Simulation summary

LiBaCuS2 (space group Fddd, orthorhombic) by the study of doping limits (r2SCAN, against HSE06's band edges) → p-type doping limit above the VBM -0.50 eV, n-type Fermi-level pinning position below the conduction band edge 1.10 eV
Hf9AlSi4 (space group Fmmm), (001) surface by r2SCAN → E_surf 1.9 J m-2
PdPtAl4 (space group P4/mmm, tetragonal) by r2SCAN → magnetization M 0.0 μB per atom
NaAgSi2O3Se2 (space group P2, monoclinic) by r2SCAN → ΔHf -1.8 eV per atom
Ba2Pt2O5 (space group P21/m), (011) surface by the study of adsorption in HSE06 (starting from r2SCAN+U's structures) → adsorption energy E_ads of CO calculated with the HSE06 hybrid functional -1.76 eV, adsorption energy E_ads of H2O calculated with the HSE06 hybrid functional -0.87 eV, E_ads(CO) − E_ads(H2O) (HSE06) -0.89 eV
TaRuTe2 (space group P2/c, monoclinic) by r2SCAN (remark: the magnetic order is undecided) → magnetization M 0.0 μB per atom
Sr3Mn2O8 (space group R-3m, rhombohedral) by r2SCAN → density 4.67 g cm⁻³, E_hull (compound itself excluded from the hull) -30 meV atom⁻¹, atomisation energy per atom 5.20 eV per atom
BeP2N4 (space group R-3, rhombohedral) by r2SCAN+rVV10 → density 3.27 g cm⁻³, E_hull (compound itself excluded from the hull) -122 meV atom⁻¹, atomisation energy per atom 5.22 eV per atom
Mg2Be2Te3Se (space group C2, monoclinic) by r2SCAN+rVV10 → G 24 GPa, Young's modulus E 63 GPa
alpha-ThNi2P2 by r2SCAN → theoretical band gap Eg 0.0 eV
inverse spinel Mg2TiO4 (space group Imma, orthorhombic) by HSE06 with spin-orbit coupling where it matters, at 300 K → conduction-band DOS effective mass from HSE06 2.33 m₀
CdBe4Te5(1 1 0) (space group Imm2, orthorhombic) by r2SCAN+rVV10 (remark: may be polar) → E_surf 0.6 J m-2